Computed values

When CrVO4-type VPO4 [Cmcm] is calculated with r²SCAN+U, the volumetric strain ΔV/V0 due to filling with Li is 9.5 %, the average Li intercalation voltage is 2.41 V, the mean binding energy of lithium in the interstices is 2.41 eV per atom, the inserted Li per f.u. is 1 and the decomposition energy after filling with lithium (negative if stable) is -9 meV/atom.
When cobalt(III) phosphate (CoPO₄) [Cc, monoclinic] is calculated with r²SCAN+U, the volumetric strain ΔV/V0 due to filling with Li is -9.6 %, the average Li intercalation voltage is 4.60 V, the mean binding energy of lithium in the interstices is 4.60 eV per atom, the decomposition energy after filling with lithium (negative if stable) is 6 meV/atom and the average lithium insertion voltage is 4.60 V.
When CuNi4O8 [Cm] is calculated with r²SCAN+U, the volumetric strain ΔV/V0 due to filling with Li is 9.7 %, the average Li intercalation voltage is 3.61 V, the mean binding energy of lithium in the interstices is 3.61 eV per atom, the inserted Li per f.u. is 2 and the decomposition energy after filling with lithium (negative if stable) is 80 meV/atom.
We ran r²SCAN+U on FeCrVO₇ [P1̄, triclinic] and found that its volumetric strain ΔV/V0 due to filling with Li is -1.2 %, its average Li intercalation voltage is 3.29 V, its mean binding energy of lithium in the interstices is 3.29 eV per atom, its inserted Li per f.u. is 1 and its decomposition energy after filling with lithium (negative if stable) is 64 meV/atom.
When murdochite-type Ni6MnO8 [Fm-3m] is calculated with r²SCAN+U, the volumetric strain ΔV/V0 due to filling with Li is 1.0 %, the average Li intercalation voltage is 2.67 V, the mean binding energy of lithium in the interstices is 2.67 eV per atom, the decomposition energy after filling with lithium (negative if stable) is 11 meV/atom and the average lithium insertion voltage is 2.67 V.
We ran r²SCAN+U on Ni₄CoO₈ [C2/m, monoclinic] and found that its volumetric strain ΔV/V0 due to filling with Li is 1.3 %, its average Li intercalation voltage is 3.95 V, its mean binding energy of lithium in the interstices is 3.95 eV per atom, its inserted Li per f.u. is 1 and its decomposition energy after filling with lithium (negative if stable) is 59 meV/atom.
We ran r²SCAN+U on Co₆OF₁₁ [Amm2, orthorhombic] and found that its volumetric strain ΔV/V0 due to filling with Li is 5.4 %, its average Li intercalation voltage is 2.96 V, its mean binding energy of lithium in the interstices is 2.96 eV per atom, its decomposition energy after filling with lithium (negative if stable) is 64 meV/atom and its average lithium insertion voltage is 2.96 V.
When Mn₃CrO₈ [P2/m, monoclinic] is calculated with r²SCAN+U, the volumetric strain ΔV/V0 due to filling with Li is 17.8 %, the average Li intercalation voltage is 3.36 V, the mean binding energy of lithium in the interstices is 3.36 eV per atom, the inserted Li per f.u. is 2 and the decomposition energy after filling with lithium (negative if stable) is 54 meV/atom.
We ran r²SCAN+U on Cr₂O₃(AsO₄) [P2₁, monoclinic] and found that its volumetric strain ΔV/V0 due to filling with Li is -4.9 %, its average Li intercalation voltage is 3.85 V, its mean binding energy of lithium in the interstices is 3.85 eV per atom, its decomposition energy after filling with lithium (negative if stable) is 65 meV/atom and its average lithium insertion voltage is 3.85 V.
When BiFeF₆ [R3̄, rhombohedral] is calculated with r²SCAN+U, the volumetric strain ΔV/V0 due to filling with Li is 3.1 %, the average Li intercalation voltage is 3.26 V, the mean binding energy of lithium in the interstices is 3.26 eV per atom, the inserted Li per f.u. is 1 and the decomposition energy after filling with lithium (negative if stable) is 67 meV/atom.
We ran r²SCAN+U on copper dichromate (CuCr₂O₇) [C2/c, monoclinic] and found that its volumetric strain ΔV/V0 due to filling with Li is 26.6 %, its average Li intercalation voltage is 3.44 V, its mean binding energy of lithium in the interstices is 3.44 eV per atom, its inserted Li per f.u. is 1 and its decomposition energy after filling with lithium (negative if stable) is 71 meV/atom.